DFT results

| Formula | Symmetry | Case | Method | Remark | Lowest q = 0 optical phonon frequency ν_opt (minus sign if imaginary) [cm^-1] |
|---|---|---|---|---|---|
| TaSbO5 | I4mm | - | PET-OMAD-S (machine-learned potential) | - | -138.1 |
| α-Zr | P6_3/mmc | biaxial ε_∥ = -3%, (10-10) plane | PET-OMat-S (machine-learned potential) | - | 62.40 |
| Al3PAsSb | Imm2 | - | rev-vdW-DF2 | - | 72.95 |
| rock-salt LaAs | - | uniaxially strained by -0.5% along [111] | revPBE+D3(BJ) | - | 142.5 |
| Ca2NH | P-3m1 | applied [11-20]–[1-100] shear of +1.5% | DFT (PBE) | doubtful | 158.4 |
| Heusler LuCu2In | Fm-3m | - | PET-MAD-S 1.6 (machine-learned potential) | - | 120.5 |
| Hf2SnPbO6 | P4/mmm | - | DFT (PBEsol) | - | -152.3 |
| Be | P63/mmc | -0.8% biaxial strain in the (0001) plane | PET-OMAD-S (machine-learned potential) | - | 469.5 |
| NiRu | P4/mmm | applied [001]–[100] shear of +4.5% | DFT (r2SCAN) | - | 164.9 |
| AuSn3 | Pm-3m | - | DFT (PBEsol) | - | 40.86 |
| ZnCdTe2 | P3m1 | uniaxial strain ∥ [11-20]: -3%, transverse dimensions constant | MACE-MPA-0 (machine-learned potential) | - | 32.42 |
| InGa2As3 | P3m1 | - | DFT-LDA | - | 44.17 |
| AlGa3As4 | P3m1 | uniaxially strained by -0.75% along [0001] | DFT (PBEsol) | - | 46.72 |
| In2LuYO6 | I-42m | - | MACE-MPA-0+D3(BJ) (machine-learned potential) | - | -273.8 |
| PbSiAsSb | R3m | - | DFT-LDA | - | 39.04 |
| Mg17La2 | R-3m | - | DFT (PBEsol) | - | 65.74 |
| Ta2Ag | I4/mcm | - | DFT (PBE) | - | -36.17 |
| TaTe2 | P6_3/mmc | - | PBE+D3(BJ) | - | 27.76 |
| NbLaSr2O6 | P4/mmm | - | SevenNet-l3i5 (machine-learned potential) | - | -315.4 |
| sphalerite-type CdSe | - | biaxial ε_∥ = +2%, (001) plane | DFT (PBE) | - | 151.5 |
| NiAgCu2 | P4mm | - | EAM (force field) | - | 91.19 |
| B3N2P | Cm | - | rev-vdW-DF2 | - | 301.1 |
| SnGeTe2 | R-3m | biaxial ε_∥ = +2.4%, (0001) plane | MACE-MPA-0 (machine-learned potential) | - | -59.70 |
| Sb2Se2Te | - | free-standing 2D crystal, both in-plane lattice constants changed by +3% | DFT (r2SCAN) | - | -27.42 |